At the DFT-PBE level, ZrGeTe4 [Cmc2_1, No. 36] shows a formation enthalpy of -0.52 eV per atom.
At the DFT-PBE level, BaMnSb2 [P4/nmm, No. 129] shows a calculated electronic band gap of 0.00 eV.
Experimentally, MoN (phase not stated) has a formation enthalpy of -17 kcal/mol. According to DFT-PBEsol, molybdenum mononitride [P6_3/mmc, No. 194] has a formation enthalpy of -0.02 eV per atom.
At the DFT-PBE level, TiCu [Pmma] shows a net spin moment of 0.37 μB per atom.